We ran HSEsol on the (001) surface of Y2InN [Cmcm] (4.8 Å film) and found that its WF is 2.94 eV.
When Rb₅AgAs₂(112̄0) surface [R3̄m] (8.9 Å thick film) is calculated with DFT-PBEsol, the E_surf is 0.33 J/m².
We ran r²SCAN+SOC on the (10-11) surface of SrAg2Te2 [P-3m1] (10.6 Å film) (remark: doubtful: it includes the strain energy of another functional's geometry) and found that its E_surf is 0.22 J/m².
When Au₄In₄Te₃Se₅ [P1] is calculated with GAM, the cell volume per atom is 35.3 Å^3/atom.